Crystal  Symmetry  Method  Formation energy [eV per atom]
MgHg2Zn3Te6  P3m1  vdW-DF3-opt1  -0.34